Calculated properties

Formula  System  Theory  Remark  Initial-state O 1s core-level binding energy shift relative to the O average in the defect-free film [eV]  O 1s binding energy shift in the initial-state approximation, relative to the same atom without the defect [eV]
underdense amorphous InGaZnO4 of density 4.75 g/cm³  O atom (bonded to 2 In, 1 Ga and 1 Zn; to 1 In, 1 Ga and 1 Zn without the defect; 3.41 Å from the defect) at interstitial H (charge +1; as a hydroxyl; nearest metals Zn at 2.6 Å, In at 2.6 Å, In at 2.7 Å, Ga at 3.3 Å and Ga at 3.6 Å)  DFT-r2SCAN  not checked against measurements; a learned potential made the glass; includes a lasting rearrangement of the glass; without the cell's charged background, about 0.2 eV higher per unit of positive charge; with the core hole its sign may differ  0.19  0.50